DFT results

r2SCAN+rVV10 run on one Re atom on free-standing monolayer 1H-WS2 with two neighbouring S vacancies in the upper face, at the transition state for passing through finished: height above the sheet's mid-plane = 0.55 Å, Bader charge of Re = 0.00 e, Hirshfeld moment of Re = 0.80 μB, net spin moment = 1 μB, shortest Re-W distance = 2.32 Å, shortest Re-S distance = 2.33 Å
r2SCAN+rVV10 run on one B atom on free-standing monolayer h-BN with a 21.8° tilt boundary of pentagons and heptagons, with B-B bonds, landing site on approach from the lower side, the relaxed defect's two faces being inequivalent (one labelled upper) (remark: bonds of the sheet break open) finished: height above the sheet's mid-plane = -0.90 Å, Bader charge of B = 0.59 e, magnetic moment in the PAW sphere of B = 0.34 μB, shortest distance from the guest B to the sheet's N = 1.40 Å, shortest distance from the guest B to the sheet's B = 1.61 Å, largest displacement of an atom of the sheet = 0.82 Å
r2SCAN+rVV10 run on one sulfur atom on suspended monolayer 1H-WSe2 with a single top-side selenium vacancy, permeation TS (remark: bonds of the sheet break open) finished: height above the sheet's mid-plane = -2.46 Å, Bader charge of S = -0.52 e, magnetic moment in the PAW sphere of S = 0.00 μB, shortest distance from the guest S to the sheet's Se = 2.16 Å, shortest distance from the guest S to the sheet's W = 2.48 Å, largest displacement of an atom of the sheet = 1.31 Å
r2SCAN+rVV10 run on Re adatom on a free-standing 1H-MoTe2 monolayer containing a single top-layer Te vacancy, as adsorbed, incident from above (remark: this method missed its lab check) finished: height above the sheet's mid-plane = 1.12 Å
r2SCAN+rVV10 run on Cd adatom on free-standing 1L 1H-MoSe2 with a V_Mo + 3V_Se defect complex of adjacent sites, cut from the upper face, adsorption site on approach from below (remark: this method missed its lab check) finished: height above the sheet's mid-plane = -1.89 Å
r2SCAN+rVV10 run on one Zr atom on free-standing monolayer 1T-HfSe2 with one Se vacancy in the upper face, where it lands from above (remark: this method missed its lab check) finished: height above the sheet's mid-plane = 2.26 Å
rev-vdW-DF2 run on one W atom on free-standing monolayer 1H-TaS2 with one S vacancy in the upper face, at its deepest site finished: height above the sheet's mid-plane = -1.35 Å, Bader charge of W = 0.57 e, Hirshfeld moment of W = 0.14 μB, net spin moment = 0.15 μB, shortest W-S distance = 2.40 Å, shortest W-Ta distance = 2.56 Å